Computed values

According to DFT-PBEsol, Ag2MnF6 (space group C2/m) has a heat of formation of -1.75 eV per atom.
At the DFT-PBEsol level, ZnTaNi2 (space group #123) shows a heat of formation of -0.25 eV per atom.
According to hybrid DFT (HSE06), V2GaS4 (space group #141) (remark: doubtful: it includes the strain energy of another functional's geometry) has a heat of formation of -1.24 eV per atom.
At the RPA@r²SCAN level, ScInAl2N4 (space group #12) shows a heat of formation of -1.10 eV per atom.
At the revTPSS level, GaTlF6 (space group R-3) (remark: doubtful: it includes the strain energy of another functional's geometry) shows a heat of formation of -2.16 eV per atom.
At the BLYP level, PdCu5 (space group #189) shows a heat of formation of -0.05 eV per atom.
When Sr3As2 (phase not stated) is measured, the formation enthalpy is -147.3 kcal/mol (298 K). At the DFT-PBEsol level, strontium arsenide (space group #164) shows a heat of formation of -1.10 eV per atom.
According to MACE-MPA-0 (machine-learned potential), AgZn2AlTe4 (space group #121) has a heat of formation of -0.44 eV per atom.
According to hybrid DFT (HSE06), InGa4PSb4 (space group #82) has a heat of formation of -0.26 eV per atom.
At the SevenNet-0 (machine-learned potential) level, VMnFeGa (space group #93) shows a heat of formation of -0.29 eV per atom.
At the SCAN+rVV10 level, TiFeSn (space group #194) (remark: doubtful: it includes the strain energy of another functional's geometry) shows a heat of formation of -0.12 eV per atom.
According to r²SCAN+rVV10, V3Se2Te4 (space group #187) has a heat of formation of -0.52 eV per atom.
According to r²SCAN+D3(BJ)-ATM, C10H4Cl2N4Te4 (space group #14) has a heat of formation of 0.15 eV per atom.
At the RPA@r²SCAN level, Rb2CaH4 (space group #139) (remark: doubtful: it includes the strain energy of another functional's geometry) shows a heat of formation of -0.43 eV per atom.
At the DFT-PBEsol level, MgZnSe2 (space group #156) shows a heat of formation of -0.92 eV per atom.
According to TM, SrSc2ZrO6 (space group #123) has a heat of formation of -2.99 eV per atom.